First-principles data

Within B3LYP-D4/C-PCM, the third transition state in the aqueous cleavage of the Si-N bond of Si(NH2)(OH)2-NH2 (a cluster model of silicon nitride) by OH⁻ with N(CH3)4⁺ (3 further explicit waters, etchant at 1 mol/L, its parts already together, associative path; at this point: Si-N breaks and H transfer) is found to have a Si-N distance (bond to the leaving group) of 2.542 Å and a magnitude of the imaginary frequency of 99 cm-1.

single Cl atom adsorbed on θ-CuAl2(001) (Al termination) bearing 5.5 preadsorbed Cu per nm² (cell cross-section 1.46 nm^2) was studied in rev-vdW-DF2 (remark: the layer has a lower arrangement that the search missed), where its net Bader charge on the adsorbate equals -0.82 e, its work function change on adsorption equals 0.28 eV and its highest harmonic wavenumber of the adsorbate equals 303 cm-1.

the reaction NiH(tmeda)Cl* + H* → Ni(tmeda)Cl* + H2* on Al-terminated Ni2Al3(10-11) (tmeda: tetramethylethylenediamine) was studied in rev-vdW-DF2 (remark: this method puts whole depositions too far uphill), where its reaction energy (each species adsorbed separately) equals 0.78 eV.

Ce_Al in wurtzite aluminum nitride (charge q = 0, spin moment 1 μ_B, n_def = 1×10²⁰ cm⁻³, orientationally averaged) was studied in r²SCAN + T-matrix and Boltzmann transport (remark: this method missed its lab check; leaves out scattering by the defect's spin or reorientation), where its lattice thermal conductivity at 200 K equals 139 W/(m K), its lattice thermal conductivity at 400 K equals 91.2 W/(m K) and its lattice thermal conductivity at 600 K equals 68.4 W/(m K).

Within r²SCAN+rVV10, the band of the antisymmetric C-H stretch of CH3 bonded to Si (the lower in wavenumber of 2 such; 2 modes per cell) at the reacting site after the step O-H* + O-SiMe2(NMe2)* → (O)2SiMe2* + HNMe2 (earlier: SiMe2(NMe2)2 binds at O-H and loses NMe2 as HNMe2) on hydroxylated (0001) surface of α-Al2O3 at a bridging OH coverage of 15.3 nm⁻² (supercell cross-section 1.4 nm²) (remark: such values missed their lab check in r2SCAN+rVV10; the product may have lower forms) is found to have a harmonic wavenumber (intensity-weighted mean) of 3073 cm-1, an anharmonic wavenumber (Morse estimate) of 2946 cm-1 and a harmonic wavenumber with D in place of H of 2272 cm-1.

An O atom (bonded to 3 In and 1 Zn; 3.64 Å from the defect) at an O vacancy (charge +2; the missing O was bonded to 3 In; nearest metals In at 1.8 Å, In at 2.4 Å, In at 2.5 Å, In at 3.2 Å and In at 3.3 Å) in amorphous 10:1:1 indium-gallium-zinc oxide was studied in HSE06 on r²SCAN geometries (remark: such values missed their lab check; a learned potential made the glass), where its quadrupole coupling C_Q of ¹⁷O equals 3.49 MHz.

Within ωB97X-D3(BJ), the reactant complex of the gas-phase reaction Ru(cymene) + Si(OH)3(Si(OH)3) → Ru(Si(OH)3)2(cymene) (triplet; second reactant: a molecular model of an oxygen vacancy, which is an Si-Si bond; surface modeled: silica; cymene: p-cymene) is found to have a Ru-O distance (additional bond between the two reactants) of 2.25 Å, a Ru-O Mayer bond order (additional bond between the two reactants) of 0.24, a total Hirshfeld charge on the first reactant's atoms of 0.07 e and a net spin population on the first reactant's atoms of 1.86.

Vacancy-mediated migration of iron in tantalum nitride (space group #187) (substituting for Ta, as a complex with a vacant Ta site) was studied in RPBE on r²SCAN geometries (remark: not checked against measurements), where its solute-vacancy binding energy (positive if they attract) equals 0.35 eV.

the vapor-phase oxidative addition (OA) step Ru(C6H6) + CH4 → RuH(C6H6)(CH3) was studied in ωB97M-V//ωB97X-D3(BJ) (ωB97X-V for some structures) (remark: this method missed its lab check on activation energies; spin-contaminated; a lower saddle may exist; a far lower saddle may exist), where its transition-state enthalpy at 298 K (relative to the separated reactants, singlet path, step 1 of 2) equals 8.2 kJ/mol.

Within r²SCAN+rVV10, a Pbcn ZrO2 (010) slab in vacuum (6 cation layers) (Miller indices referred to a 5.0 × 5.6 × 5.2 Å cell, clean surface) (remark: not checked against measurements; the Pbcn crystal isn't quite a minimum; it may have no barrier to the lower form; only metastable; the k-mesh can miss a band edge) is found to have an ionisation energy (mean of both faces) of 4.52 eV, an electron affinity (mean of both faces) of 1.32 eV and a calculated band gap (counting any surface states) of 3.2 eV.

Within HSE06, the H_i–Ta_Hf center in ordered Hf0.5Zr0.5O2 (space group #7) (polar orthorhombic phase, Hf and Zr in alternate (001) planes, charge +1, spin 1/2, about C1 symmetry, nucleus: Zr with 7 O at 2.04 to 2.25 Å, 3.46 Å from the atom with the most spin) (remark: hardly checked against measurements for such a metal; this charge is never the stable one; the isotropic part is numerically unsure by about 3 MHz; the isotropic part lacks core polarization) is found to have an isotropic ⁹¹Zr hyperfine coupling a of -11.2 MHz.

Within r²SCAN, CaO (space group Fm-3m) (in tension along [111], other stresses relaxed) (remark: not checked against measurements; in r2SCAN an instability sets in before the peak) is found to have an engineering tensile strain at the peak stress of 42.5 %.

Si–O bond scission in Si(OH)F2-OSiH3, a molecular model of SiO2, via acidic hydrolysis with H3O⁺ in water (explicit solvation +1 H₂O, etchant 1 mol·L⁻¹, associative alternative to the lowest path located) was studied in LC-ωPBE-D3(BJ)/SMD//B3LYP-D4 (remark: this method missed its lab check; with so few waters the barrier may be far off), where its Gibbs energy barrier at 25 °C (largest rise from the reactants or any minimum reached first) equals 105.1 kJ/mol.

An O atom (neighbours Ga at 1.84 Å (which has 4 O), Zn at 2.02 Å (4 O), In at 2.18 Å (5 O), Zn at 2.20 Å (5 O)) in amorphous InGaZnO4 (cooled at 3 K/ps) (defect-free, quenched sample 5, 1 eV broadening, energy scale calibrated to ZnO's measured peak) was studied in r²SCAN with a full core hole (remark: such values missed their lab check; a learned potential made the glass), where its onset of the O K-edge absorption (where the cross-section reaches 0.25 Mb) equals 531.97 eV, its centroid of the O K-edge absorption (over 528 to 548 eV) equals 538.41 eV, its peak energy of the O K-edge absorption (1st of 2 peaks) equals 535.7 eV and its peak energy of the O K-edge absorption (2nd of 2 peaks) equals 540.2 eV.

MoO2Cl2 at the mono-F-terminated Si(111) surface, one F per topmost Si (non-dissociative adsorption, θ = 0.87 nm⁻²) was studied in ωB97M-V//r²SCAN+rVV10 (remark: not checked against measurements; an idealized termination), where its adsorption energy (negative if bound) equals -0.48 eV.

platinum in place of an ruthenium atom in amorphous Ru72B28 (site-averaged) was studied in RPBE on r²SCAN geometries (remark: not checked against measurements; a learned potential made the glass; sites were chosen for an easy hop of the host's atom), where its barrier to hop into a neighbouring Ru vacancy equals 0.54 eV.